First-principles data

Q: What does DFT (PBEsol) give for a single Ru adatom on Rh(111) under 3% of biaxial compression?
A: The distance to the nearest Rh atom (at its lowest site) is 2.40 Å, the height above the clean surface's outermost atom (at its lowest site) is 1.88 Å, the Bader charge (at its lowest site) is 0.21 e, the magnitude of its Hirshfeld spin moment (at its lowest site) is 1.63 μB and the energy in the hcp hollow less that in the fcc hollow is 0.001 eV.